ordered Ge0.25Si0.75 (P3m1) / DFT (PBE) / shear modulus (Hill average) 59.03 GPa / Young's modulus (Hill average) 142.7 GPa / elastic constant C11 170.6 GPa / elastic constant C12 44.08 GPa / elastic constant C13 28.13 GPa
rocksalt GaN (Fm-3m), 10 GPa / GFN1-xTB (tight binding) / shear modulus (Hill average) 82.62 GPa / Young's modulus (Hill average) 210.7 GPa / enthalpy relative to the P63/mmc structure 82.66 meV/atom; vs experiment: GaN (P63mc) at ambient pressure: shear modulus 118 GPa, Young's modulus 320 GPa
WO3 (P4/nmm) / DFT (PBEsol) / shear modulus (Hill average) 101.1 GPa / Young's modulus (Hill average) 257.1 GPa / elastic constant C11 352.4 GPa / elastic constant C12 209.1 GPa / elastic constant C13 97.16 GPa
ZnSe (P63mc), fixed ZnS cell / DFT-LDA / shear modulus (Hill average) 19.53 GPa / Young's modulus (Hill average) 55.85 GPa / elastic constant C11 156.2 GPa / elastic constant C12 127.3 GPa / elastic constant C13 107.1 GPa; vs experiment: unstrained ZnSe (F-43m): shear modulus 29.1 GPa; unstrained ZnSe (zincblende, F-43m): Young's modulus 67 GPa